Ti4FeCoIn2 in P-1 | BEEF-vdW (remark: doubtful: it includes the strain energy of another functional's geometry) | alloy formation enthalpy from the C2/m parent compounds Ti2CoIn and Ti2FeIn: 3.293 meV per atom